compound & symmetry & system & theory & remark & result \\
\hline
wurtzite GaN & P63mc & Ti migration by the interstitial mechanism, path: the lowest for long-range travel within one plane, charge +3 & DFT-r2SCAN & not checked against measurements & migration barrier 1.90 eV; migration volume (positive if pressure raises the barrier) 4.1 Å³ \\
the reaction Ru(C2H5)Cp(CO)2* + O* → Ru(C2H4)Cp(CO)2* + OH* on Ru(10-15) precovered with 5.9 O per nm² & - & 1.69 nm² cell & rev-vdW-DF2 & this method missed its lab check on clean surfaces' barriers; the layer rearranges into a higher form than its reference, and a lower one may exist; the search may have missed a lower arrangement of the layer; the clean surface was searched harder than the layer; the clean surface's cell may differ in width; it binds differently on the clean surface & energy of the transition state less that on the clean surface, both relative to the gas 1.52 eV \\
a Si vacancy near the interface of pseudomorphic Si0.75Ge0.25 on Si(001) & - & 3.4 Å into the Si0.75Ge0.25 from interface 1, at a site bonded to 4 Si & DFT-r2SCAN & one site in one model; a metastable level in HSE06; a nearby site is lower; a lower state of another sort isn't counted; the same calculation in HSE06 missed its lab check & transition level above valence band of Si0.75Ge0.25 (0/-1) 0.41 eV \\
a-GaZnO (Ga:Zn = 1:5) & - & O atom (bonded to 4 Zn; 3.16 Å from the defect) at an O vacancy (charge +2; the missing O was bonded to 1 Ga and 2 Zn; nearest metals Zn at 2.3 Å, Zn at 2.6 Å, Zn at 2.7 Å, Zn at 2.7 Å and Ga at 3.1 Å) & HSE06 on r²SCAN geometries & such values missed their lab check; a learned potential made the glass; includes a lasting rearrangement of the glass & quadrupole coupling C_Q of ¹⁷O -2.69 MHz \\